Computed values

amorphous 3:1:1 indium-gallium-zinc oxide, O atom (bonded to 3 In and 1 Ga; 2.51 Å from the defect) at interstitial H (charge -1; as H on metal; nearest metals Ga at 1.6 Å, Ga at 2.1 Å, Ga at 3.1 Å, In at 3.2 Å and In at 3.2 Å)
functional: r²SCAN
remark: not checked against measurements; a learned potential made the glass; usually not the lowest form at this charge; without the cell's charged background, about 0.2 eV higher per unit of positive charge; with the core hole its sign may differ
initial-state O 1s core-level binding energy shift relative to the O average in the defect-free film: 0.04 eV
initial-state O 1s core-level binding energy shift relative to the same atom in the defect-free structure: -0.35 eV

amorphous 2:1:3 indium-gallium-zinc oxide, O atom (bonded to 2 In and 1 Zn; 2.67 Å from the defect) at interstitial H (charge -1; as a hydroxyl; nearest metals In at 2.5 Å, Zn at 2.7 Å, In at 2.8 Å, In at 2.8 Å and In at 3.1 Å)
functional: r²SCAN
remark: not checked against measurements; a learned potential made the glass; it may ionize in a larger cell; metals trap two of the electrons, and in HSE06 such forms are almost never as stable as charge +1; includes a lasting rearrangement of the glass; without the cell's charged background, about 0.2 eV higher per unit of positive charge; with the core hole its sign may differ
initial-state O 1s core-level binding energy shift relative to the O average in the defect-free film: -0.46 eV
initial-state O 1s core-level binding energy shift relative to the same atom in the defect-free structure: -0.30 eV

am-Ga2O3, O atom (bonded to 3 Ga; 2.41 Å from the defect) at interstitial H (charge -1; as a hydroxyl; nearest metals Ga at 2.4 Å, Ga at 2.4 Å, Ga at 2.8 Å, Ga at 3.0 Å and Ga at 3.3 Å)
functional: r²SCAN
remark: not checked against measurements; a learned potential made the glass; metals trap two of the electrons, and in HSE06 such forms are almost never as stable as charge +1; includes a lasting rearrangement of the glass; without the cell's charged background, about 0.2 eV higher per unit of positive charge; with the core hole its sign may differ
initial-state O 1s core-level binding energy shift relative to the O average in the defect-free film: 0.05 eV
initial-state O 1s core-level binding energy shift relative to the same atom in the defect-free structure: -0.30 eV

amorphous InGaZnO4 of low density (4.75 g/cm³), O atom (bonded to 2 In and 1 Ga; 3.68 Å from the defect) at an O vacancy (charge +2; the missing O was bonded to 1 In and 2 Ga; nearest metals In at 2.0 Å, Ga at 2.7 Å, Ga at 3.0 Å, Ga at 3.2 Å and Ga at 3.7 Å)
functional: r²SCAN
remark: not checked against measurements; a learned potential made the glass; includes a lasting rearrangement of the glass; without the cell's charged background, about 0.2 eV higher per unit of positive charge; with the core hole its sign may differ
initial-state O 1s core-level binding energy shift relative to the O average in the defect-free film: -0.09 eV
initial-state O 1s core-level binding energy shift relative to the same atom in the defect-free structure: -0.30 eV

amorphous 4:2:3 indium-gallium-zinc oxide, O atom (neighbours Zn at 2.02 Å (which has 4 O), Zn at 2.04 Å (5 O), In at 2.09 Å (5 O), In at 2.25 Å (6 O); 3.93 Å from the defect) at interstitial H (charge -1; as H on metal; nearest metals In at 1.8 Å, Ga at 2.3 Å, Ga at 2.7 Å, Zn at 2.8 Å and Zn at 3.0 Å)
functional: r²SCAN
remark: not checked against measurements; a learned potential made the glass; usually not the lowest form at this charge; without the cell's charged background, about 0.2 eV higher per unit of positive charge; with the core hole its sign may differ
initial-state O 1s core-level binding energy shift relative to the O average in the defect-free film: -0.21 eV
initial-state O 1s core-level binding energy shift relative to the same atom in the defect-free structure: -0.36 eV

amorphous 1:3:6 indium-gallium-zinc oxide, O atom (bonded to 1 Ga and 3 Zn; 3.61 Å from the defect) at an O vacancy (charge 0; the missing O was bonded to 1 Ga and 3 Zn; nearest metals Zn at 2.1 Å, Zn at 2.1 Å, Zn at 2.5 Å, Ga at 2.6 Å and Ga at 3.1 Å)
functional: r²SCAN
remark: not checked against measurements; a learned potential made the glass; with the core hole its sign may differ
initial-state O 1s core-level binding energy shift relative to the O average in the defect-free film: -0.02 eV
initial-state O 1s core-level binding energy shift relative to the same atom in the defect-free structure: -0.17 eV

amorphous 1:4:1 indium-gallium-zinc oxide, O atom (bonded to 2 Ga and 1 Zn; 3.07 Å from the defect) at an O vacancy holding one H (charge -1; as H on metal; the missing O was bonded to 3 Ga; nearest metals Ga at 1.8 Å, Ga at 2.2 Å, Ga at 2.4 Å, Ga at 2.8 Å and Zn at 3.2 Å)
functional: r²SCAN
remark: not checked against measurements; a learned potential made the glass; it may ionize in a larger cell; metals trap two of the electrons, and in HSE06 such forms are almost never as stable as charge +1; without the cell's charged background, about 0.2 eV higher per unit of positive charge; with the core hole its sign may differ
initial-state O 1s core-level binding energy shift relative to the O average in the defect-free film: -0.37 eV
initial-state O 1s core-level binding energy shift relative to the same atom in the defect-free structure: 0.08 eV

amorphous 1:1:2 indium-gallium-zinc oxide, O atom (bonded to 2 In and 2 Zn; 3.25 Å from the defect) at an O vacancy holding two H (charge 0; as two H on metals; the missing O was bonded to 2 In and 2 Zn; nearest metals Zn at 2.1 Å, Zn at 2.2 Å, In at 2.2 Å, In at 2.5 Å and Zn at 3.5 Å)
functional: r²SCAN
remark: not checked against measurements; a learned potential made the glass; with the core hole its sign may differ
initial-state O 1s core-level binding energy shift relative to the O average in the defect-free film: 0.38 eV
initial-state O 1s core-level binding energy shift relative to the same atom in the defect-free structure: 0.18 eV

In-Ga-O in the amorphous phase (In:Ga at. ratio 1:2), O atom (of a hydroxyl; neighbours Ga at 1.92 Å (which has 5 O), Ga at 2.04 Å (5 O); H at 0.973 Å; 0.97 Å from the defect) at interstitial H (charge +1; as a hydroxyl; nearest metals Ga at 2.4 Å, Ga at 2.4 Å, Ga at 2.7 Å, Ga at 2.8 Å and Ga at 3.0 Å)
functional: r²SCAN
remark: not checked against measurements; a learned potential made the glass; includes a lasting rearrangement of the glass; without the cell's charged background, about 0.2 eV higher per unit of positive charge; with the core hole its sign may differ
initial-state O 1s core-level binding energy shift relative to the O average in the defect-free film: 0.18 eV
initial-state O 1s core-level binding energy shift relative to the same atom in the defect-free structure: 0.80 eV

In-Zn-O in the amorphous phase (In:Zn at. ratio 1:3), O atom (bonded to 3 Zn; 3.31 Å from the defect) at an O vacancy (charge +2; the missing O was bonded to 4 Zn; nearest metals Zn at 2.4 Å, Zn at 2.5 Å, Zn at 2.5 Å, Zn at 2.6 Å and Zn at 2.8 Å)
functional: r²SCAN
remark: not checked against measurements; a learned potential made the glass; without the cell's charged background, about 0.2 eV higher per unit of positive charge; with the core hole its sign may differ
initial-state O 1s core-level binding energy shift relative to the O average in the defect-free film: -0.52 eV
initial-state O 1s core-level binding energy shift relative to the same atom in the defect-free structure: 0.11 eV

In-Zn-O in the amorphous phase (In:Zn at. ratio 5:1), O atom (bonded to 4 In; to 3 In without the defect; 2.52 Å from the defect) at interstitial H (charge -1; as H on metal; nearest metals In at 1.9 Å, In at 1.9 Å, In at 2.1 Å, In at 3.0 Å and In at 3.2 Å)
functional: r²SCAN
remark: not checked against measurements; a learned potential made the glass; usually not the lowest form at this charge; without the cell's charged background, about 0.2 eV higher per unit of positive charge; with the core hole its sign may differ
initial-state O 1s core-level binding energy shift relative to the O average in the defect-free film: -0.25 eV
initial-state O 1s core-level binding energy shift relative to the same atom in the defect-free structure: -0.26 eV

amorphous 5:1:6 indium-gallium-zinc oxide, O atom (bonded to 3 In and 1 Zn; 3.84 Å from the defect) at an O vacancy (charge +2; the missing O was bonded to 4 In; nearest metals In at 1.7 Å, In at 2.1 Å, In at 2.3 Å, In at 2.5 Å and Zn at 3.2 Å)
functional: r²SCAN
remark: not checked against measurements; a learned potential made the glass; includes a lasting rearrangement of the glass; without the cell's charged background, about 0.2 eV higher per unit of positive charge; with the core hole its sign may differ
initial-state O 1s core-level binding energy shift relative to the O average in the defect-free film: 0.54 eV
initial-state O 1s core-level binding energy shift relative to the same atom in the defect-free structure: 0.64 eV